With rev-vdW-DF2//r2SCAN+rVV10, we obtain for the reaction O-H* + HfCpCl3 → O-Hf(C5H5)Cl2* + HCl (HfCpCl3 = trichloro(cyclopentadienyl)hafnium) at a full inhibitor layer of butanethiol (bound by BuSH + OH* → C4H9S* + H2O; 3.3 per nm²), less one molecule per cell, on amorphous HfO2 with 6.7 OH per nm² (1.19 nm² cell) (remark: not checked against measurements; one patch of a glass that a learned potential made) a ΔE‡ relative to the separated reactants of -0.49 eV, an activation barrier relative to the adsorbed state of 0.80 eV, an increase in TS energy caused by the inhibitor, relative to the uninhibited surface, each at its best site of 0.46 eV, an energy of the adsorbed products relative to the separated reactants of -0.75 eV and a ΔEr for non-interacting reactants going to non-interacting products of -0.47 eV.